Calculated properties

Mg2ZnBeSe4 (I-4), (100)-oriented surface
functional: DFT-r2SCAN
surface energy: 0.87 J/m²

TiSi2N4 (R-3), (11-20)-oriented surface
functional: DFT-r2SCAN
surface energy: 1.91 J/m²

Ba2Ca3Si2N6 (C2/m), (001)-oriented surface
functional: DFT-r2SCAN
surface energy: 0.71 J/m²

SrCa3Zr16C12N8 (R-3m), (01-15)-oriented surface
functional: DFT-r2SCAN
surface energy: 1.38 J/m²

brownmillerite-type Sr2MnAlO5, (211)-oriented surface
functional: DFT-r2SCAN
remark: may be polar
surface energy: 1.34 J/m²

Rh2IrS4 (C2/m), (001)-oriented surface
functional: r2SCAN+rVV10
surface energy: 1.30 J/m²

titanite (CaTiSiO5) (C2/c), (100)-oriented surface
functional: DFT-r2SCAN
surface energy: 0.79 J/m²

TiTa3Si2 (F222), (113) surface
functional: DFT-r2SCAN
surface energy: 2.83 J/m²

Li3La3RuPd2 (P-62m), (10-12)-oriented surface
functional: r2SCAN+rVV10
surface energy: 0.90 J/m²

LiMg26Se26I (F-43m), (110) surface
functional: DFT-PBEsol
surface energy: 0.49 J/m²

Zn3SbTe2 (Cmc21), (001)-oriented surface
functional: DFT-r2SCAN
surface energy: 0.29 J/m²

Cu15V9O32 (C2/m), (11-1)-oriented surface
functional: DFT-r2SCAN
surface energy: 0.67 J/m²

LuNiIn2 (Cmcm), (041)-oriented surface, spin polarization neglected
functional: DFT-r2SCAN
surface energy: 1.21 J/m²

La5Co12Al54 (P6/mmm), (11-20)-oriented surface, spin polarization neglected
functional: DFT-r2SCAN
surface energy: 1.35 J/m²

(N2O)(SO2F2)2 (P1), (001) surface
functional: r2SCAN+rVV10
surface energy: 0.16 J/m²

MoBe12 (I4/mmm), (110)-oriented surface
functional: DFT-r2SCAN
surface energy: 2.50 J/m²

Ir2Te3Se3 (Pmn21), (110) surface
functional: r2SCAN+rVV10
surface energy: 0.82 J/m²

GeMoO4 (P2/c), (120) surface
functional: r2SCAN+U
surface energy: 1.37 J/m²

GeMo2O6 (P42/mnm), (111)-oriented surface
functional: DFT-r2SCAN
surface energy: 1.46 J/m²

TiNbMo (P3m1), (10-11) surface
functional: DFT-PBEsol
surface energy: 2.61 J/m²

Tl11AuPa4F32 (P1), (1-10)-oriented surface
functional: DFT-r2SCAN
surface energy: 0.19 J/m²

Li10RhIrPd8In12 (F-43m), (111)-oriented surface
functional: r2SCAN+rVV10
surface energy: 1.04 J/m²

Ni2Pd2Pt5 (I4/mmm), (001) surface
functional: DFT-r2SCAN
surface energy: 1.77 J/m²

Nb3IrAl2 (P6/mmm), (21-30) surface
functional: DFT-r2SCAN
surface energy: 2.38 J/m²

Pt17Ge9 (Cm), (110) surface
functional: DFT-r2SCAN
remark: perhaps lowered by a distortion
surface energy: 1.16 J/m²

Sr3Bi2O (Cmcm), (021)-oriented surface
functional: r2SCAN+rVV10
remark: perhaps lowered by a distortion
surface energy: 0.69 J/m²

In2SeS (P3m1), (10-13) surface
functional: r2SCAN+rVV10
remark: perhaps lowered by a distortion
surface energy: 0.29 J/m²

SrHfO3 (Pnma), (112)-oriented surface
functional: DFT-r2SCAN
surface energy: 1.43 J/m²

SrSnSe2 (R-3m), (10-17)-oriented surface
functional: r2SCAN+rVV10
surface energy: 0.38 J/m²

CsBaSiTe3 (C2/m), (001) surface
functional: DFT-r2SCAN
surface energy: 0.17 J/m²

PbHf15O32 (P1), (10-1)-oriented surface
functional: DFT-r2SCAN
surface energy: 1.53 J/m²

YWN3 (C2/c), (010) surface
functional: DFT-r2SCAN
surface energy: 1.26 J/m²